{"formula": "Pb₄ZrTi₃O₁₂", "sg": "I4mm", "case": "substitutional Cr impurity at the Zr site", "xc": "HSE06", "(+1/0) level relative to the valence band maximum [eV]": 0.52, "donor ionization energy (+1/0) [eV]": 2.81, "acceptor ionization energy (0/-1) [eV]": 0.87, "(0/-1) level's depth below the conduction band minimum [eV]": 2.46}
{"formula": "In₂AlAs₃", "sg": "I4̄m2", "case": "(116)-oriented surface, top layer In₂AlAs₃, then In₂AlAs₃, from the bulk band edges", "xc": "HSE06", "VBM depth below vacuum [eV]": 5.33}
{"formula": "Cd5SeS4", "sg": "R3m", "case": "S on Cd's site, site 3a at 0 0 0.8", "xc": "r2SCAN+rVV10 with HSE06 band edges", "remark": "further charges may be stable", "number of unpaired electrons (q = +1)": 1, "number of unpaired electrons (q = 0)": 0.00, "number of unpaired electrons (q = -1)": 1, "number of unpaired electrons (q = -2)": 0.00}
{"formula": "MnAlSi", "sg": "I4mm", "case": "(001)-oriented surface, top layer Si, then Mn", "xc": "r2SCAN", "WF [eV]": 4.39}
{"formula": "MgCdSi₂As₄", "sg": "I4̄", "case": "substitutional P impurity at the Si site, Wyckoff position 2d (0, 0.5, 0.75)", "xc": "HSE06", "remark": "further charges may be stable", "(+1/-1) level relative to the valence band maximum [eV]": 1.48, "(+1/-1) level's depth below the conduction band minimum [eV]": 0.41}
{"formula": "RbNaS", "sg": "P4/nmm", "case": "antisite Na on the Rb sublattice", "xc": "r2SCAN+rVV10 with HSE06 band edges", "(+1/0) level relative to the valence band maximum [eV]": 0.36, "donor ionization energy (+1/0) [eV]": 3.11}
{"formula": "beta-Sr2SiO4", "sg": "P21/c", "case": "O vacancy, site 4e at 0.15 0.68 0.64", "xc": "r2SCAN with HSE06 band edges", "remark": "further charges may be stable", "zero-phonon line energy E_ZPL for capture of a hole by the defect with charge 0 [eV]": 3.17, "E_rel (h⁺ capture at q = 0) [eV]": 1.34, "avg. phonon energy (h⁺ capture at q = 0) [meV]": 66, "Huang–Rhys factor (lower bound) for hole capture in the 0 charge state": 20.3, "classical nonradiative hole-trapping barrier (defect charge 0 before capture) [eV]": 0.63, "PL peak position for radiative hole capture by the 0 charge state [eV]": 1.84}
{"formula": "zircon-type ZrSiO₄", "case": "F–N complex (F_O–N_O)", "xc": "r2SCAN", "remark": "F_O–N_O(+5) may not be converged; the host may rearrange around F_O–N_O(+5)", "(+5/+2) level relative to the valence band maximum [eV]": -0.01}